First-principles data

HSE06 run on cubic Ag4PdCa (F-43m, No. 216), ε_biax = +1% in the (111) plane, all other strains zero finished: calculated band gap = 0.00 eV
HSE06 run on tetragonal Cu5Co (P4/mmm, No. 123) finished: average volume per atom = 12.1 Å³/atom
r2SCAN run on hexagonal delafossite CuScO2, ε = -3% along [1-100], all other strain components zero finished: lowest zone-center optical phonon frequency (negative if imaginary) = 47.43 1/cm, mean electronic dielectric constant ε_∞ = 5.585, polarization-averaged long-wavelength refractive index = 2.363
SevenNet-l3i5 (machine-learned potential) run on HgRhF6 (R-3) finished: average volume per atom = 14.7 Å³/atom
PBEsol run on orthorhombic Bi3Al2Ga (Pmn21, No. 31) finished: formation enthalpy = 0.09 eV/atom
PET-MAD-S 1.6 (machine-learned potential) run on monoclinic Pb4SSe2Te (P2/m, No. 10) finished: average volume per atom = 30.3 Å³/atom
SevenNet-l3i5 (machine-learned potential) run on cubic Li7Ni (Fm-3m, No. 225) finished: lowest zone-center optical phonon frequency (negative if imaginary) = -48.51 1/cm
LAK run on tetragonal CdAg2Se4 (I41/a, No. 88) finished: calculated band gap = 0.00 eV
AM05 run on TaAl (Cmcm) (remark: doubtful) finished: average Fermi velocity = 4.877 10⁵ m/s
vdW-DF-cx run on hexagonal Nb2TaN3 (P63mc, No. 186) finished: density of states within about 0.4 eV of the Fermi energy = 0.325 states/eV per atom
r2SCAN run on tetragonal ZnMg4Se5 (I-4m2, No. 119) (remark: without LO-TO splitting) finished: highest Γ-point phonon frequency = 342 1/cm
HSE06 run on monoclinic AlGa3PSb3 (Cm, No. 8), ε_biax = +2% in the (010) plane, all other strains zero finished: calculated band gap = 0.54 eV